Relaxed structures from a DFT study of the etch step (*Si)(*SiH)2Si• + CCl4(g) → (*Si)(*SiH)2SiCl + CCl3(g) (the dangling bond taking Cl from CCl4) on Si(110), with one H on each top Si atom

They can include metastable forms, forms that only their symmetry keeps from distorting, and reference structures, such as a clean host or a free molecule. Many lattices were held, and may come from another functional. Learned potentials proposed many of the starting structures, and made any amorphous part.

A slab (1 C, 4 Cl, 23 H and 60 Si atoms, net moment 1 μB), relaxed in r2SCAN+rVV10 with the first 24 atoms held:
88
Lattice="11.531 0 0 0 10.8715 0 0 0 27.5" pbc="T T F"
H 0 0.874 6
H 3.844 0.874 6
H 7.687 0.874 6
H 1.922 3.203 6
H 5.766 3.203 6
H 9.609 3.203 6
H 0 6.309 6
H 3.844 6.309 6
H 7.687 6.309 6
H 1.922 8.639 6
H 5.766 8.639 6
H 9.609 8.639 6
Si 0 0 7.214
Si 3.844 0 7.214
Si 7.687 0 7.214
Si 1.922 4.077 7.214
Si 5.766 4.077 7.214
Si 9.609 4.077 7.214
Si 0 5.436 7.214
Si 3.844 5.436 7.214
Si 7.687 5.436 7.214
Si 1.922 9.513 7.214
Si 5.766 9.513 7.214
Si 9.609 9.513 7.214
Si 0 1.361 9.123
Si 3.843 1.36 9.128
Si 7.687 1.361 9.124
Si 1.922 2.717 9.126
Si 5.765 2.717 9.128
Si 9.608 2.717 9.125
Si 0 6.795 9.126
Si 3.844 6.796 9.124
Si 7.686 6.796 9.125
Si 1.922 8.153 9.126
Si 5.764 8.154 9.125
Si 9.609 8.153 9.126
Si 0 0.004 11.04
Si 3.844 0.003 11.049
Si 7.687 0.002 11.04
Si 1.922 4.075 11.043
Si 5.766 4.077 11.049
Si 9.608 4.074 11.044
Si 3.844 5.433 11.039
Si 7.688 5.435 11.041
Si 11.53 5.43 11.04
Si 1.92 9.517 11.04
Si 5.765 9.517 11.039
Si 9.611 9.517 11.04
Si 3.843 6.805 12.944
Si 7.69 6.809 12.947
Si 1.914 8.148 12.948
Si 0 1.359 12.96
Si 3.84 1.354 12.978
Si 7.69 1.35 12.966
Si 1.922 2.717 12.964
Si 5.766 2.708 12.971
Si 9.607 2.716 12.964
Si 11.528 6.788 12.956
Si 5.765 8.162 12.956
Si 9.617 8.158 12.956
Si 5.767 4.134 14.842
Si 1.922 4.086 14.871
Si 9.606 4.083 14.874
Si 3.831 5.448 14.857
Si 11.529 5.425 14.87
Si 7.701 5.45 14.858
Si 1.916 9.502 14.858
Si 5.764 9.516 14.874
Si 9.616 9.514 14.873
Si 3.832 10.844 14.881
Si 7.694 10.849 14.872
Si 0.005 10.856 14.863
H 3.794 0.822 16.105
H 0.029 0.865 16.07
H 7.716 0.865 16.068
H 1.933 3.221 16.089
H 9.594 3.216 16.091
H 3.853 6.31 16.077
H 7.68 6.312 16.079
H 11.529 6.301 16.081
H 1.903 8.628 16.07
H 5.758 8.613 16.064
H 9.623 8.633 16.081
Cl 5.772 3.02 16.611
Cl 9.677 0.604 18.481
Cl 7.235 9.892 18.557
C 7.98 0.554 18.667
Cl 7.276 1.689 19.725

A slab (1 C, 4 Cl, 23 H and 60 Si atoms, net moment 1 μB), relaxed in r2SCAN+rVV10 with the first 24 atoms held:
88
Lattice="11.531 0 0 0 10.8715 0 0 0 27.5" pbc="T T F"
H 0 0.874 6
H 3.844 0.874 6
H 7.687 0.874 6
H 1.922 3.203 6
H 5.766 3.203 6
H 9.609 3.203 6
H 0 6.309 6
H 3.844 6.309 6
H 7.687 6.309 6
H 1.922 8.639 6
H 5.766 8.639 6
H 9.609 8.639 6
Si 0 0 7.214
Si 3.844 0 7.214
Si 7.687 0 7.214
Si 1.922 4.077 7.214
Si 5.766 4.077 7.214
Si 9.609 4.077 7.214
Si 0 5.436 7.214
Si 3.844 5.436 7.214
Si 7.687 5.436 7.214
Si 1.922 9.513 7.214
Si 5.766 9.513 7.214
Si 9.609 9.513 7.214
Si 0 1.362 9.124
Si 3.845 1.36 9.126
Si 7.686 1.36 9.125
Si 1.923 2.718 9.125
Si 5.765 2.717 9.122
Si 9.609 2.718 9.127
Si 0 6.796 9.125
Si 3.844 6.794 9.129
Si 7.686 6.795 9.126
Si 1.922 8.153 9.127
Si 5.765 8.154 9.128
Si 9.609 8.153 9.125
Si 0 0.003 11.041
Si 3.845 0.001 11.045
Si 7.685 0.001 11.043
Si 1.923 4.078 11.041
Si 5.765 4.074 11.04
Si 9.609 4.079 11.043
Si 0.001 5.436 11.042
Si 3.845 5.435 11.049
Si 7.685 5.434 11.044
Si 1.921 9.517 11.041
Si 5.764 9.511 11.049
Si 9.609 9.517 11.038
Si -0.001 1.361 12.959
Si 3.844 1.36 12.963
Si 7.688 1.361 12.961
Si 1.921 2.717 12.956
Si 5.766 2.717 12.967
Si 9.609 2.72 12.962
Si 0.001 6.8 12.956
Si 3.838 6.795 12.968
Si 7.69 6.797 12.957
Si 5.764 8.15 12.97
Si 1.921 8.16 12.96
Si 9.611 8.157 12.953
Si 5.764 4.122 14.824
Si 1.91 4.085 14.862
Si 9.609 4.086 14.871
Si 3.836 5.422 14.884
Si 7.689 5.429 14.871
Si 11.526 5.433 14.863
Si 1.923 9.525 14.871
Si 5.766 9.524 14.876
Si 9.614 9.518 14.864
Si 0.001 10.865 14.868
Si 3.845 10.868 14.875
Si 7.693 10.858 14.864
H 3.847 0.875 16.084
H 7.711 0.859 16.078
H 11.526 0.865 16.082
H 1.876 3.199 16.066
H 9.614 3.216 16.087
H 0.001 6.302 16.08
H 3.839 6.296 16.095
H 7.692 6.316 16.072
H 1.92 8.65 16.083
H 9.615 8.645 16.078
H 5.768 8.653 16.092
Cl 6.529 2.385 18.144
Cl 3.831 3.421 18.157
Cl 6.069 5.22 18.498
C 5.45 3.599 18.857
Cl 5.369 3.366 20.608

A slab (1 C, 4 Cl, 23 H and 60 Si atoms, net moment 1 μB), relaxed in r2SCAN+rVV10 with the first 24 atoms held:
88
Lattice="11.531 0 0 0 10.8715 0 0 0 27.5" pbc="T T F"
H 0 0.874 6
H 3.844 0.874 6
H 7.687 0.874 6
H 1.922 3.203 6
H 5.766 3.203 6
H 9.609 3.203 6
H 0 6.309 6
H 3.844 6.309 6
H 7.687 6.309 6
H 1.922 8.639 6
H 5.766 8.639 6
H 9.609 8.639 6
Si 0 0 7.214
Si 3.844 0 7.214
Si 7.687 0 7.214
Si 1.922 4.077 7.214
Si 5.766 4.077 7.214
Si 9.609 4.077 7.214
Si 0 5.436 7.214
Si 3.844 5.436 7.214
Si 7.687 5.436 7.214
Si 1.922 9.513 7.214
Si 5.766 9.513 7.214
Si 9.609 9.513 7.214
Si 0 1.362 9.124
Si 3.844 1.36 9.126
Si 7.687 1.36 9.125
Si 1.922 2.718 9.127
Si 5.765 2.716 9.12
Si 9.609 2.718 9.126
Si 0 6.796 9.126
Si 3.843 6.795 9.128
Si 7.687 6.796 9.126
Si 1.922 8.154 9.127
Si 5.765 8.153 9.127
Si 9.609 8.153 9.126
Si 0 0.004 11.042
Si 3.844 0.001 11.044
Si 7.686 0.001 11.042
Si 1.921 4.078 11.045
Si 5.765 4.075 11.037
Si 9.61 4.078 11.043
Si 0 5.437 11.044
Si 3.844 5.434 11.047
Si 7.686 5.433 11.042
Si 1.92 9.518 11.041
Si 5.765 9.512 11.046
Si 9.61 9.517 11.04
Si 3.843 1.36 12.964
Si 7.689 1.361 12.96
Si 11.529 1.362 12.962
Si 1.921 2.719 12.964
Si 5.765 2.715 12.961
Si 9.609 2.722 12.962
Si 0.001 6.799 12.961
Si 3.839 6.8 12.96
Si 7.691 6.795 12.956
Si 5.767 8.149 12.965
Si 1.92 8.162 12.96
Si 9.611 8.156 12.956
Si 5.765 4.124 14.812
Si 1.917 4.088 14.874
Si 9.61 4.085 14.874
Si 3.839 5.426 14.872
Si 7.69 5.429 14.872
Si 11.527 5.432 14.87
Si 1.922 9.527 14.872
Si 5.765 9.519 14.871
Si 9.611 9.518 14.868
Si 3.846 10.866 14.874
Si 7.689 10.857 14.862
Si 11.529 10.865 14.871
H 3.856 0.87 16.087
H 7.692 0.858 16.076
H 11.524 0.866 16.085
H 1.915 3.217 16.089
H 9.62 3.208 16.083
H 3.849 6.304 16.083
H 7.676 6.321 16.069
H 11.523 6.301 16.087
H 5.769 8.648 16.087
H 9.608 8.645 16.081
H 1.92 8.651 16.084
Cl 7.047 2.656 18.1
Cl 5.653 5.172 18.425
Cl 8.509 5.025 18.876
C 6.972 4.158 19.038
Cl 6.682 3.78 20.742
